{"compound": "trigonal Hg7K2", "space_group": "P-3m1", "system": "(10-10) surface, top layer a half-occupied layer of Hg, then 2 Hg", "method": "r2SCAN", "work function [eV]": 3.4}
{"compound": "A-type Y2O3", "space_group": "P-3m1", "method": "r2SCAN with HSE06 band edges", "p type limit above valence band [eV]": 1.52, "n type limit below conduction band [eV]": 0.08}
{"compound": "HgS0.119Te0.881", "space_group": "P3221", "system": "random alloy", "method": "HSE06", "gaps to the conduction edge at other points (M) [eV]": 1.21}
{"compound": "monoclinic CdMg2Te3", "space_group": "Cc", "system": "Te-on-Cd antisite", "method": "r2SCAN+rVV10 with HSE06 band edges", "zero phonon line (hole capture at charge -1) [eV]": 1.81, "relaxation energy (hole capture at charge -1) [eV]": 0.86, "mean phonon energy (hole capture at charge -1) [meV]": 12, "lower bound on the Huang Rhys factor (hole capture at charge -1)": 70.0, "classical barrier to nonradiative capture (hole capture at charge -1) [eV]": 0.26, "emission peak if radiative (hole capture at charge -1) [eV]": 0.95}
{"compound": "rhombohedral ordered Sr0.5Ca0.5Se0.5S0.5", "space_group": "R3m", "system": "(10-17) surface, top layer a half-occupied layer of Ca, then Se, from the bulk band edges", "method": "HSE06", "ionization energy [eV]": 4.9}
{"compound": "rhombohedral Ge5Te6", "space_group": "R-3m", "method": "r2SCAN+rVV10", "exfoliation energy [meV/Å²]": 22.3, "exfoliation energy [meV/atom]": 29, "layer states at Fermi level [per eV per atom]": 0.56, "layer work function [eV]": 4.93, "layer thickness between outermost nuclei [Å]": 17.69}
{"compound": "calcium metasilicate-walstromite", "system": "Si self-interstitial", "method": "r2SCAN with HSE06 band edges", "unpaired electrons (charge +4)": 0.00, "unpaired electrons (charge +2)": 0.00, "unpaired electrons (charge 0)": 0.00, "unpaired electrons (charge -1)": 1, "unpaired electrons (charge -2)": 0.00}
{"compound": "orthorhombic Mg3SeS2", "space_group": "Immm", "system": "Mg self-interstitial, growth conditions most conducive to defect formation", "method": "r2SCAN with HSE06 band edges", "remark": "further charges may be stable", "formation energy with Fermi level at valence band top (charge +2) [eV]": -1.54, "formation energy with Fermi level at valence band top (charge +1) [eV]": 1.36}
{"compound": "delafossite copper aluminum oxide", "space_group": "R-3m", "system": "Mn on the Cu site, growth conditions most conducive to defect formation", "method": "r2SCAN with HSE06 band edges", "formation energy with Fermi level in mid gap [eV]": 2.00}
{"compound": "Ba0.65Sr0.35MoO4", "space_group": "I41/a", "system": "randomly substituted solid solution", "method": "HSE06", "calculated band gap [eV]": 5.5}
{"compound": "tetragonal Ca2As", "space_group": "I4/mmm", "system": "(101) surface, top layer a half-occupied layer of Ca, then Ca and As", "method": "r2SCAN+rVV10", "surface energy [J/m2]": 0.7}
{"compound": "orthorhombic copper cadmium germanium selenide", "space_group": "Pmn21", "system": "Cd vacancy, growth conditions most conducive to defect formation", "method": "r2SCAN with HSE06 band edges", "remark": "further charges may be stable", "formation energy with Fermi level at valence band top (charge -1) [eV]": 1.83, "formation energy with Fermi level at valence band top (charge -2) [eV]": 2.03}
{"compound": "rhombohedral Ga7Se10", "space_group": "R32", "system": "I on the Se site, on the 9d position, fractional coordinates 0.59, 0, 0", "method": "r2SCAN+rVV10 with HSE06 band edges", "remark": "further charges may be stable", "emission width at 300 K (hole capture at charge -1) [eV]": 0.46}
{"compound": "monoclinic Ga4Ca", "space_group": "C2/m", "system": "(110) surface, top layer Ca, then Ga", "method": "r2SCAN", "work function [eV]": 2.6}
{"compound": "tetragonal Al2SiTe", "space_group": "I-42d", "system": "B on the Si site, growth conditions most conducive to defect formation", "method": "r2SCAN+rVV10 with HSE06 band edges", "formation energy with Fermi level in mid gap [eV]": 0.82}
{"compound": "orthorhombic Tm2BaO4", "space_group": "Pnma", "system": "neutral Ba vacancy, barium-rich environment", "method": "r2SCAN", "formation energy [eV]": 7.7}